Q: What does binary-encounter-Bethe (BEB) theory on Hartree-Fock orbitals with an ωB97M-V threshold give for gaseous Ir(CO)3(NO) (name: tricarbonyl(nitrosyl)iridium) (remark: not checked against measurements; Hartree-Fock's electronic state may differ from DFT's)?
A: The peak value of the total electron ionisation cross-section Q_ion is 15.3 Å² and the electron energy E_max at peak ionization cross section is 92 eV.

Q: What does r2SCAN+rVV10 give for La,Y-codoped polar orthorhombic (Pca2_1) ZrO2 with La on 3.12% and Y on 3.12% of the cation sites and compensating vacancies on 1.56% of the O sites (unstressed, one Zr30LaYO63 special quasi-random structure, single-domain, long axis labelled 1, positive 3 along the polarization relative to the fluorite parent phase)?
A: The piezoelectric tensor component e33 at fixed internal coordinates is 0.61 C/m², the internal-strain contribution to the piezoelectric constant e33 is -2.32 C/m² and the elastic stiffness coefficient C33, clamped-ion contribution is 409 GPa.

Task: estimate the DFT (r2SCAN) result for an extra O atom in amorphous MoN (in one cell, at the most stable site, with nearby atoms Mo 2.07, Mo 2.07, Mo 2.15, Mo 2.22 Å away) (remark: a learned potential made the glass).
Answer: AIM charge of O -1.14 e, estimated partial volume per O atom 2.4 Å^3 and largest displacement of any host atom (here Mo) 0.26 Å

Task: estimate the RPBE//rev-vdW-DF2 result for CCHCHCCHC adsorbed on Rh(111) with a precoverage of 4.0 CO nm⁻² (lateral cell area: 1.01 nm²) (remark: the same calculation in rev-vdW-DF2 missed its lab check on clean surfaces).
Answer: formation energy referenced to gas-phase CH4 and H2 8.52 eV and shift in adsorption energy vs. the clean surface (positive if weaker) 0.19 eV

Task: estimate the PBEsol ΔSCF on r2SCAN+rVV10 geometries result for a surface Al atom (bonded to F and 4 O, and to O of the adsorbate; 1.8 Å below the adsorbate-free surface's top heavy atom) beside intact adsorbed CoCp(CO)2 on a-Al2O3 (7.2 F/nm²) (at a coverage of 0.90/nm²) (remark: its lab check passed, but had no case like this; one small patch, and a learned potential made the glass; the surface is metastable, as it has a lower form; its calibration, in a metal, may not carry over; a bond of the surface opens).
Answer: Al 2p3/2 BE (vs. E_vac of the adsorbate-free surface, one-point calibration to experiment) 81.46 eV

Task: estimate the DFT (r2SCAN) result for the Cu_{Ba} defect in rhombohedral barium titanate (R3m).
Answer: nearest-neighbour Cu–O distance, charge state +1 1.86 Å, Cu dopant offset from the lattice site at q = +1 1.47 Å, nearest-neighbour Cu–O distance, charge state 0 1.97 Å, Cu dopant offset from the lattice site at q = 0 1.35 Å, nearest-neighbour Cu–O distance, charge state -1 2.07 Å and Cu dopant offset from the lattice site at q = -1 0.94 Å

Q: What does transition-state theory on r2SCAN+rVV10 give for a single Ir adatom at a B-type step on Ir(111) with Ge in every other edge site (remark: this method missed its lab check on barriers; the adatom is metastable, as it's lower once it enters or rearranges the surface; the program warned about an electronic state; the added element's arrangement is assumed)?
A: The step-down hop rate per path at 25 °C is 6.4 s⁻¹, the step-down hop rate per path at 100 °C is 1300 s⁻¹, the step-down hop rate per path at 250 °C is 580000 s⁻¹ and the step-down hop rate per path at 400 °C is 1.7e+07 s⁻¹.

Q: What does DD-PBE0 give for the O-site F dopant in amorphous InGaZnO (In/Ga/Zn = 3/2/1) (in place of an O atom that was bonded to two Ga (1.88, 1.89 Å) and two In (2.25, 2.29 Å)) (remark: a learned potential made the glass; not checked against measurements; one site in one model)?
A: The V_O filling energy per ½F2 (charge 0 vacant, +1 occupied, εF at the CBM, negative if energy is released) is -3.94 eV and the V_O filling energy per ½F2 (charge +2 vacant, +1 occupied, εF at the CBM, negative if energy is released) is -5.09 eV.

Q: What does LAK on r2SCAN geometries give for a Ga atom (bonded to 6 O; 3.90 Å from the defect) at an O vacancy holding one H (charge -1; as H on metal; the missing O was bonded to 1 In, 1 Ga and 1 Zn; nearest metals In at 1.5 Å, Ga at 1.6 Å, Ga at 2.6 Å, Ga at 3.5 Å and Ga at 3.6 Å) in glassy InGaZnO4 (remark: such values missed their lab check; a learned potential made the glass; the structure isn't a minimum in HSE06; metals trap two of the electrons, and in HSE06 such forms are almost never as stable as charge +1)?
A: The quadrupole interaction constant C_Q of the ⁷¹Ga nucleus is 12.0 MHz.

Q: What does r2SCAN+rVV10 give for a 3-atom Ir cluster on TiN(111), with a full layer of O in the places of the next N, and H on one O in three (unreacted with the surface) (remark: this method missed its lab check; rests on an intact structure that is metastable against reacting with the surface; an idealized termination)?
A: The energy of the heaped or upright form less the flat-lying form is -0.89 eV.

Q: What does optB86b-vdW give for bilayer PtS2 (antiparallel, AbC AcB stacking) (biaxial strain of +4%, stacking sequence read from the bottom up, capital letters denote anions) (remark: not checked against measurements)?
A: The electrostatic potential step Δφ across the slab (vacuum above minus below) is 98.2 mV, the ω_shear (rigid layers) is 20.6 cm-1, the rigid-layer LBM frequency is 33.0 cm-1 and the V_top − V_bottom (mean electrostatic potential at each layer's atoms) is 90.0 mV.

Task: estimate the one-shot HSE06 on r2SCAN+rVV10 orbitals and geometries result for a slab model of the orthorhombic Pca21 ZrO2 (111) surface (free-standing, 3 cation layers) (polar c axis, F⁻ adsorption on the positive face and F-for-O substitution on the negative face, 1 of each per 46 Å² surface cell) (remark: not checked against measurements; the k-mesh can miss a band edge).
Answer: ionization potential (IP) on the positive-polarization side 8.07 eV, IP on the negative side of the polarization 7.75 eV, Eea (positively polarised face) 2.63 eV, electron affinity of the negative polar surface 2.31 eV and computed band-gap energy (counting any surface states) 5.44 eV